Formula	Space group	Case	Functional	Remark	Highest zone-center phonon frequency [cm⁻¹]
BaAl2ZrO6	R32, No. 155	at 2 GPa	rigid-ion Morse (force field)	without LO-TO splitting	879